ordered K0.5Na0.5BiTi2O6 (Amm2, #38) / mBEEF / theoretical direct gap E_g,dir 3.043 eV
LaTaO4 (Pbca), +2.4% biaxial strain in the (001) plane / HSE06 hybrid DFT / theoretical direct gap E_g,dir 4.397 eV / orientationally averaged effective hole mass (harmonic average) 0.945 mₑ / strain energy 14.10 meV/atom / mean biaxial stress (tension positive) 6.308 GPa
ordered Y2Hf0.5Zr1.5O7 (R-3m, #166), same cell size and shape as Y4HfTi3O14 / PBE0 / theoretical direct gap E_g,dir 5.060 eV
CsRbMgPb (Ama2, #40), same cell size and shape as CsKMgPb / HSE06 hybrid DFT / theoretical direct gap E_g,dir 0.444 eV
C6H14N2Te10 (P-1) / optB86b-vdW / theoretical direct gap E_g,dir 1.139 eV
C8H12S4 (P-1) / HSE06+D3 / theoretical direct gap E_g,dir 2.803 eV
In3GaAl2Sb5P (Cm, #8) / PBEsol0 / theoretical direct gap E_g,dir 1.352 eV / median photon energy hν for optical transitions 4.314 eV
MgY2Te4 (R-3m, #166), same cell size and shape as MgBi2Te4 / DD-r2SCANH / theoretical direct gap E_g,dir 2.850 eV
CdPb4S5 (I4/mmm, #139), under uniaxial strain of +2% in the [100] direction / LAK / theoretical direct gap E_g,dir 1.448 eV
LuMoN3 (Ama2, #40) / DD-r2SCANH / theoretical direct gap E_g,dir 2.470 eV / median photon energy hν for optical transitions 6.058 eV
ordered AlP0.5As0.5 (R-3m, #166) / DFT (PBEsol) / theoretical direct gap E_g,dir 0.560 eV
SrPbTe2 (P4/mmm, #123), same cell size and shape as CaPbTe2 / QSGW / theoretical direct gap E_g,dir 1.661 eV